Computed values

compound; symmetry; system; method; remark; result
NaLiCr₂O₄; #2; -; HSEsol; -; "calculated widest band gap in the vicinity of the Fermi level 4.442 eV; calculated E_gap (HOMO-LUMO) 4.442 eV; maximum spin magnetic moment on a single atom 2.455 μ_B"
CdHgS₂; #156; neutral Hg vacancy defect (site 2 of 3), 36-atom supercell; WC; doubtful: the moment doesn't fit the electron count, so bands are partly filled on this k-mesh; "calculated widest band gap in the vicinity of the Fermi level 0.393 eV; calculated E_gap (HOMO-LUMO) 0.000 eV"
ScGe₂SbTe₅; #156; neutral Sb vacancy defect, 36-atom supercell; PBE; doubtful: the moment doesn't fit the electron count, so bands are partly filled on this k-mesh; "calculated widest band gap in the vicinity of the Fermi level 0.560 eV; calculated E_gap (HOMO-LUMO) 0.000 eV"
SnSi4C5; R3m; -; PBE; -; "calculated widest band gap in the vicinity of the Fermi level 1.127 eV; calculated E_gap (HOMO-LUMO) 1.127 eV"